Task: estimate the ωB97M-V/SMD//B3LYP-D4 result for F⁻-induced Si–N bond scission in Si(OH)$_3$-N(SiH$_3$)$_2$ (a cluster representing silicon nitride) in water (associative pathway, 3 additional explicit waters, etchant concentration 1 mol/L) (remark: this method missed its lab check; in ωB97M-V/SMD it lies below a neighboring minimum, so is no barrier from that side).
Answer: Gibbs free energy of TS3 (Si-N bond cleavage and H transfer) relative to the separated reactants at 25 °C 73.4 kJ mol⁻¹

Task: estimate the r2SCAN result for an O atom (bonded to 1 In and 3 Zn; 3.65 Å from the defect) at interstitial H (charge +1; as a hydroxyl; nearest metals Zn at 2.4 Å, Zn at 2.5 Å, Zn at 2.5 Å, Zn at 2.6 Å and Zn at 2.7 Å) in amorphous In-Zn oxide (In:Zn = 1:5) (remark: not checked against measurements; a learned potential made the glass; includes a lasting rearrangement of the glass; without the cell's charged background, about 0.2 eV higher per unit of positive charge; with the core hole its sign may differ).
Answer: initial-state O 1s core-level binding energy shift relative to the O average in the defect-free film -0.04 eV and defect-induced initial-state shift in the O 1s binding energy of the same atom 0.10 eV

Task: estimate the r2SCAN+rVV10 result for one Zr atom on freestanding single-layer h-BN with an isolated N monovacancy (adatom arriving from the upper side, at its relaxed position, 71-atom periodic layer).
Answer: highest occupied level relative to vacuum on the atom side -3.67 eV and E$_{LUMO}$ − E$_{vac}$ (atom side) -2.70 eV

Task: estimate the r2SCAN+rVV10 result for bis(ethylcyclopentadienyl)ruthenium adsorbed on a full inhibitor layer of butyltrihydroxysilane (bound by Si(nBu)(OH)3 → SiC4H11O3* + ½ H2; 5.6 per nm²), less one molecule per cell, on bare TiN(100) (1.78 nm² cell).
Answer: interatomic distance of the closest molecule–inhibitor hydrogen–hydrogen pair 2.13 Å, z(Ru, precursor) − z(top heavy atom, undisturbed layer) 2.6 Å and Bader net charge of the adsorbate 0.01 e